{"compound": "O vacancy with added H and OH near the interface of amorphous SiO2 on monolayer MoS2", "system": "1.8 Å from interface 1 on the amorphous SiO2 side", "method": "r²SCAN+rVV10", "remark": "one site in one model; shallow levels aren't counted; a lower structure may be missing", "stable charge across the gap of monolayer MoS2 [e]": 0.00}
{"compound": "O_i near the a-Al2O3/1L-MoS2 interface", "system": "0.4 Å into the monolayer MoS2 from interface 1, bonded to 1 S at charge 0, bonded to 2 Al + 1 H at charge -2", "method": "TASK", "remark": "one site in one model; shallow levels aren't counted; includes a wider rearrangement of the stack; the defect moves or rebonds away from this site", "stable charge across the gap of monolayer MoS2 [e]": 0.00}